Computed values

GaSO4F (C2/c, no. 15) by r2SCAN => ion-clamped dielectric constant 2.66, phonon contribution to the static permittivity 4.20, refractive index 1.63, optical birefringence 0.055, reflectivity below the band gap 0.057, electronic polarizability volume 6.66 Å³ per formula unit
Al2Se3 (Cc, no. 9) by HSE06 => ion-clamped dielectric constant 5.28, refractive index 2.30, optical birefringence 0.058, reflectivity below the band gap 0.155, electronic polarizability volume 17.8 Å³ per formula unit